With r2SCAN meta-GGA, we obtain for an O atom (neighbours Ga at 1.84 Å (which has 4 O), Ga at 1.91 Å (5 O), Zn at 2.09 Å (4 O), In at 2.65 Å (6 O); 2.54 Å from the defect) at interstitial H (charge -1; as H on metal; nearest metals Zn at 1.8 Å, Zn at 2.0 Å, Ga at 2.0 Å, Ga at 2.8 Å and Zn at 3.1 Å) in a-InGaZnO₄ (cooling rate 3 K/ps) (remark: not checked against measurements; a learned potential made the glass; usually not the lowest form at this charge; without the cell's charged background, about 0.2 eV higher per unit of positive charge; with the core hole its sign may differ) an initial-state ΔBE(O 1s) vs. the O mean in the defect-free film of -0.55 eV and a change in the atom's initial-state O 1s binding energy on introducing the defect of -0.59 eV.